First-principles data

- Nb$_4$Se$_8$Ti (No. 194): r2SCAN+rVV10 largest atomic moment 0.60 μB, magnetisation 0.01 T, size of the spin polarisation at Fermi level 44 %, lead of parallel spins over the best other order 26 meV per magnetic atom
- Mo2CoNiPt3 (C2/m): DFT-r2SCAN largest atomic moment 2.10 μB, size of the spin polarisation at Fermi level 14 %
- CrIrPt$_2$ (No. 123): DFT-r2SCAN largest atomic moment 2.86 μB, magnetisation 0.51 T, size of the spin polarisation at Fermi level 54 %, lead of parallel spins over the best other order 66.6 meV per magnetic atom
- AlGeMn$_3$Y (No. 187): DFT-r2SCAN largest atomic moment 3.54 μB, magnetisation 0.00 T, size of the spin polarisation at Fermi level 0.00 %, lead of parallel spins over the best other order -51 meV per magnetic atom
- AuIrO$_4$ (No. 84): DFT-r2SCAN (remark: the magnetic order is undecided) largest atomic moment 0.28 μB, magnetisation 0.11 T, size of the spin polarisation at Fermi level 22 %, lead of parallel spins over the best other order 3 meV per magnetic atom
- BaLa$_2$Ni$_2$O$_{12}$PbRu$_2$ (No. 148): DFT-r2SCAN (remark: the magnetic order is undecided) largest atomic moment 1.66 μB, magnetisation 0.14 T, lead of parallel spins over the best other order -8 meV per magnetic atom
- Ag$_2$MnS$_6$Se$_2$V$_3$ (No. 160): r2SCAN+rVV10 largest atomic moment 3.59 μB, magnetisation 0.35 T, size of the spin polarisation at Fermi level 90 %, lead of parallel spins over the best other order 42 meV per magnetic atom
- CaMoO$_3$ (No. 57): r2SCAN+rVV10 largest atomic moment 0.84 μB, magnetisation 0.00 T, size of the spin polarisation at Fermi level 0.00 %, lead of parallel spins over the best other order -99 meV per magnetic atom